Computed values

Formula & Space group & Case & Functional & Result & lab value \\
\hline
ordered Sc$_{0.2}$Al$_{0.8}$N & I-4m2, tetragonal & - & PBEsol & G$_H$ 80.82 GPa; E$_{VRH}$ 212.1 GPa; C$_{11}$ 358.6 GPa; C$_{12}$ 51.04 GPa; C$_{13}$ 152.8 GPa & - \\
Ba$_2$Bi$_2$O$_2$Te$_3$ & C2/m, monoclinic & - & MACE-MPA-0 (machine-learned potential) & G$_H$ 17.82 GPa; E$_{VRH}$ 44.13 GPa; VRH Poisson's ratio 0.238; polycrystalline longitudinal sound velocity 2.826 km s⁻¹; transverse elastic wave velocity in the polycrystal 1.656 km s⁻¹; θ$_D$ from elastic constants 173.2 K & - \\
ZrSn3S6Se2 & R-3m & - & PBEsol & G$_H$ 22.83 GPa; E$_{VRH}$ 56.95 GPa; C$_{11}$ 70.13 GPa; C$_{12}$ 21.02 GPa; C$_{13}$ 19.70 GPa & - \\
AlIn$_2$GaTe$_2$SeS & Cm, monoclinic & - & PET-OMat-S+D3(BJ) (machine-learned potential) & G$_H$ 11.27 GPa; E$_{VRH}$ 29.36 GPa; highest Γ-point phonon frequency of the simulation cell 365.0 cm-1; In$_3$GaTe$_2$SeS–Al$_3$GaTe$_2$SeS mixing energy (Cm endmembers as reference) 1.482 meV/atom; VRH Poisson's ratio 0.303 & - \\
K2CdCl4 & C2/m & - & PET-OMAD-S (machine-learned potential) & G$_H$ 8.79 GPa; E$_{VRH}$ 22.35 GPa; highest Γ-point phonon frequency of the simulation cell 232.9 cm-1; VRH Poisson's ratio 0.271; polycrystalline longitudinal sound velocity 3.078 km s⁻¹; transverse elastic wave velocity in the polycrystal 1.724 km s⁻¹ & - \\
SrH$_4$O$_2$BrCl & Cm, monoclinic & - & PBEsol & G$_H$ 4.39 GPa; E$_{VRH}$ 11.85 GPa; highest Γ-point phonon frequency of the simulation cell 3430 cm-1; VRH Poisson's ratio 0.350 & - \\
TlInPBi & Cc & - & MACE-MPA-0 (machine-learned potential) & G$_H$ 12.56 GPa; E$_{VRH}$ 34.01 GPa; highest Γ-point phonon frequency of the simulation cell 280.4 cm-1; In$_2$PBi–Tl$_2$PBi mixing energy (I-42d endmembers as reference) -9.997 meV/atom; VRH Poisson's ratio 0.354; polycrystalline longitudinal sound velocity 2.825 km s⁻¹ & - \\
TiHfCN & P4mm, tetragonal & - & MACE-MPA-0 (machine-learned potential) & G$_H$ 174.7 GPa; E$_{VRH}$ 430.5 GPa; C$_{11}$ 513.2 GPa; C$_{12}$ 178.9 GPa; C$_{13}$ 130.1 GPa; C$_{33}$ 509.8 GPa & - \\
caesium bromide & P6$_3$/mmc, hexagonal & hexagonal wurtzite as starting point & PBEsol & G$_H$ 2.33 GPa; E$_{VRH}$ 6.47 GPa; E − E(CsCl-type) 40.64 meV/atom; VRH Poisson's ratio 0.387 & CsBr (CsCl structure, Pm-3m): Poisson's ratio = 0.266 (293 K, Hill average of single-crystal constants, ultrasonic pulse); CsBr (cubic, Pm-3m): shear modulus = 8.8 GPa (293 K, polycrystal average from single-crystal data), Young's modulus = 23 GPa (293 K, polycrystalline average calculated from single-crystal elastic data) \\
GaSiO3 & P-31m & - & PET-OMat-S (machine-learned potential) & G$_H$ 69.34 GPa; E$_{VRH}$ 177.9 GPa; C$_{11}$ 333.2 GPa; C$_{12}$ 94.40 GPa; C$_{13}$ 60.05 GPa; C$_{33}$ 189.9 GPa & - \\
NaAsSe$_2$ & R-3m, rhombohedral & - & PBEsol & G$_H$ 27.58 GPa; E$_{VRH}$ 68.82 GPa; C$_{11}$ 96.59 GPa; C$_{12}$ 24.17 GPa; C$_{13}$ 26.55 GPa & - \\
MgCd$_2$Zn$_2$Te$_5$ & R3m, rhombohedral & - & PET-OMat-S (machine-learned potential) & G$_H$ 14.99 GPa; E$_{VRH}$ 39.54 GPa; C$_{11}$ 58.74 GPa; C$_{12}$ 25.73 GPa; C$_{13}$ 22.90 GPa; C$_{33}$ 67.69 GPa & - \\